Computed values

gaseous YCp2H, name: bis(cyclopentadienyl)hydridoyttrium / ωB97X-D3(BJ) / E_ZPE: 4.724 eV
gaseous Hf(NMe2)3(OSiH3)⁺, doublet, cation of: tris(dimethylamido)(siloxo)hafnium / ωB97X-D3(BJ) / E_ZPE: 7.471 eV
gaseous V(NtBu)I3, name: (tert-butylimido)triiodovanadium / ωB97X-D3(BJ) / E_ZPE: 3.551 eV
gaseous SiCl3(hmds)⁺, doublet, cation of: (bis(trimethylsilyl)amino)trichlorosilane / ωB97X-D3(BJ) / E_ZPE: 6.461 eV